Computed values

HF* → F* + H* on Al/Ni-terminated NiAl(110) was studied in rev-vdW-DF2 (remark: not checked against measurements), where its reaction energy at infinite separation of the adsorbed species equals -1.07 eV. the reaction CH3NCH* → CH3N* + CH* on Si-terminated TiSi(210) (axes b < c < a) was studied in RPBE//rev-vdW-DF2 (remark: not checked against measurements), where its reaction energy at infinite separation of the adsorbed species equals -0.77 eV. the surface reaction CH2NH2_ads → CH2_ads + NH2_ads at the Co/Si-terminated (100) surface of CoSi was studied in r2SCAN+rVV10//rev-vdW-DF2 (remark: not checked against measurements; the energy of spin polarization is rev-vdW-DF2's; the slab's lower magnetic state isn't used), where its reaction energy at infinite separation of the adsorbed species equals -0.35 eV. Within optB88-vdW//rev-vdW-DF2, the reaction Ta(NH)Br3* → Ta(HBr)NBr2* on N-terminated ε-TaN(10-11) (remark: this method puts whole depositions too far uphill) is found to have a reaction energy at infinite separation of the adsorbed species of 1.60 eV. The reaction O-H* + Ru(tmm)(CO)3 → O-Ru(CO)3(tmm·H)* (Ru(tmm)(CO)3 = tricarbonyl(trimethylenemethane)ruthenium) at a full inhibitor layer of butylphosphonic acid (bound by BuPO3H2 + OH* → PC4H10O3* + H2O; 4.5 per nm²), less one molecule per cell, on hydroxylated monoclinic ZrO2(-111) facet bearing 4.5 bridging OH groups per square nanometer (1.33 nm² supercell) was studied in ωB97M-V//r2SCAN+rVV10 (remark: not checked against measurements; the reference layer relaxed to a lower form), where its ΔE, separated reactants → adsorbed products equals 1.68 eV. Within r2SCAN+rVV10//rev-vdW-DF2, the reaction Ni(EtCp)* → Ni* + (EtCp)* on Ni(111) (remark: this method puts whole depositions too far uphill) is found to have a reaction energy at infinite separation of the adsorbed species of 0.35 eV. Within rev-vdW-DF2//r2SCAN+rVV10, the reaction N-AlMe2* + N → N-AlMe(CH2)* + NH (hydrogen abstraction by a radical; following N-H* + AlMe3 → N-AlMe2* + CH4; the grafted Al is bonded to one N and one NH2 of the surface) on NH2/H-terminated AlN(10-10) (one NH2 per surface Al, one H per surface N) (0.93 nm² supercell) (remark: not checked against measurements) is found to have a ΔE_rxn (separated reactants → separated products) of 0.63 eV, an E(adsorbed products before desorption) − E(separated reactants) of 0.47 eV and a desorption energy of the gas-phase product of 0.16 eV. SiH3OH(ads) → SiH2OH(ads) + H(ads) on Si-terminated Mo5Si3(110) was studied in RPBE//rev-vdW-DF2 (remark: not checked against measurements), where its reaction energy at infinite separation of the adsorbed species equals -0.67 eV. SiH2CH3(ads) → SiHCH3(ads) + H(ads) on Si-terminated NbSi2(10-12) was studied in rev-vdW-DF2 (remark: not checked against measurements), where its reaction energy at infinite separation of the adsorbed species equals -0.34 eV. The etch step *RuCl + *Cl → RuCl2(g) (the Ru is an adatom, and takes Cl from the terrace) on Ru(0001) with 4.0 Cl/nm² on the terrace (1.01 nm² surface cell) was studied in rev-vdW-DF2//r2SCAN+rVV10 (remark: not checked against measurements; the product is barely a minimum), where its energy of reaction to the adsorbed products, desorption energy not included equals 0.48 eV. Within RPBE//rev-vdW-DF2, the elementary step CH3CO* → CH3C* + O* at the Al/Co-terminated (110) surface of CoAl (remark: not checked against measurements) is found to have a reaction energy at infinite separation of the adsorbed species of -0.72 eV. The reaction Si-H + HF → Si-F + H2 of one molecule with one Si-H bond in hydrogenated amorphous silicon carbonitride (SiCN:H) with 39% H (modelled as Si36N22C28H54) (at one 1.5 Å bond picked for a low product, with the attacked Si bonded to 1 H, 2 N and 1 C, and the leaving H to 1 Si) was studied in rev-vdW-DF2 on r2SCAN+rVV10 geometries (remark: the same calculation in r2SCAN+rVV10 missed its lab check on reaction energies; the glass is a bond-switching model), where its ΔEr (free gas + empty glass → reacted glass + free gaseous byproduct, < 0 if favorable) equals -1.50 eV.